DFT results

- free-standing HfO2 slab (parent phase: polar orthorhombic Pca21, orientation: (010), cation layers: 6), polar axis c, with 1 HCl taken up on each face per 26 Å² cell: PBEsol on r²SCAN+rVV10 geometries (remark: not checked against measurements) surface energy γ (mean of both faces, relative to the crystal and free HCl at 0 K) 0.73 J/m², formation energy relative to monoclinic P21/c bulk and gas-phase HCl at 0 K 261.2 meV per cation, total energy of the corresponding bulk phase relative to the bulk m-phase (P21/c) 60.0 meV per cation, integral adsorption energy per HCl, starting from the uncovered film (negative for exothermic uptake) -1.939 eV
- free-standing ZrO2 slab (parent phase: monoclinic P21/c, orientation: (111), cation layers: 5), at +3% biaxial strain, bare: PBEsol on r²SCAN+rVV10 geometries (remark: not checked against measurements) surface energy γ (mean of both faces, relative to the equally strained crystal) 1.36 J/m², formation energy from unstrained monoclinic (P21/c) bulk 504.5 meV per cation, energy of the equally strained parent crystal relative to the unstrained bulk monoclinic (P21/c) phase 58.6 meV per cation, absolute electrostatic potential energy difference between the vacuum regions on either side of the slab 0.00 eV
- free-standing Hf0.5Zr0.5O2 slab (parent phase: polar orthorhombic Pca21, orientation: (100), cation layers: 6), polar axis c, Hf and Zr in alternate planes, with 2 NH3 taken up on each face per 26 Å² cell: HSE06 on r²SCAN+rVV10 geometries (remark: not checked against measurements) surface energy γ (mean of both faces, relative to the crystal and free NH3 at 0 K) 0.62 J/m², formation energy relative to monoclinic P21/c bulk and gas-phase NH3 at 0 K 231.8 meV per cation, total energy of the corresponding bulk phase relative to the bulk m-phase (P21/c) 66.5 meV per cation, integral adsorption energy per NH3, starting from the uncovered film (negative for exothermic uptake) -0.657 eV